DFT results

formula, symmetry, functional, remark, result
hexagonal ScNiSn, P63mc, DFT-r2SCAN, -, shear modulus 45 GPa; Young's modulus 118 GPa
cubic Cs2NaMoBr6, Fm-3m, r2SCAN+rVV10, the magnetic order is undecided, net magnetic moment 0.00 μB per atom